* CoSi2 (space group Fm-3m, #225), CaF2-type, under uniaxial tensile stress along [100]: DFT (PBEsol) (remark: not checked against measurements; in r2SCAN an instability sets in before the peak) engineering tensile strain at the peak stress 55 %
* W (space group Im-3m, #229), under uniaxial tension along [100], all other stress components relaxed: DFT (PBEsol) (remark: not checked against measurements) engineering tensile strain at the peak stress 15 %
* Ru2Al3 (space group I4/mmm, #139), Os2Al3-type, uniaxial tension along [001], other stress components relaxed: r2SCAN meta-GGA (remark: not checked against measurements) engineering tensile strain at the peak stress 16.2 %
* InAs (space group F-43m), in tension along [110], other stresses relaxed: r2SCAN meta-GGA (remark: not checked against measurements) engineering tensile strain at the peak stress 22.5 %
* Ta (space group Im-3m), in tension along [210], other stresses relaxed: RPBE (remark: not checked against measurements) engineering tensile strain at the peak stress 17.5 %
* LiTaO3 (space group R3c, #161), LiNbO3-type, uniaxial tension along [10-10], other stress components relaxed: RPBE (remark: not checked against measurements) engineering tensile strain at the peak stress 6.2 %
* Al (space group Fm-3m, #225), under uniaxial tension along [221], all other stress components relaxed: r2SCAN meta-GGA (remark: not checked against measurements) engineering tensile strain at the peak stress 12.5 %
* BaTiO3 (space group P4mm), tetragonal perovskite structure, in tension along [001], other stresses relaxed: RPBE (remark: not checked against measurements; in r2SCAN the structure is unstable, or nearly so, even before it's strained; another distortion may set in much earlier; the functionals may not fail in the same way; earlier instabilities weren't tested) engineering tensile strain at the peak stress 40 %
* SrTiO3 (space group Pm-3m, #221), cubic perovskite structure, in tension along [111], other stresses relaxed: r2SCAN meta-GGA (remark: not checked against measurements; in r2SCAN the structure is unstable, or nearly so, even before it's strained; another distortion may set in much earlier; run without spin, though a magnetic state lies lower at the highest stress; earlier instabilities weren't tested) engineering tensile strain at the peak stress 45 %
* Al2O3 (space group R-3c), corundum-type structure, in tension along [10-1-1], other stresses relaxed: RPBE (remark: not checked against measurements) engineering tensile strain at the peak stress 8.8 %